First-principles data

crystal & system & functional & remark & gallium 2p3/2 core-electron binding energy shift (ΔCEBE) from the same level in the substrate [eV] \\
\hline
hydroxylated β-Ga2O3(010) surface with 5.8 terminal and 5.8 bridging OH groups per nm² & surface Ga atom (bonded to 4 O, and to O of the adsorbate; 1.9 Å below the adsorbate-free surface's top heavy atom) beside the adsorbed product of the step OH* + MeSO3H → O3SMe* + H2O, coverage 0.73 per nm² & HSE06 ΔSCF on r²SCAN+rVV10 geometries & its lab check passed, but had no case like this; the product may have lower forms & 0.52 \\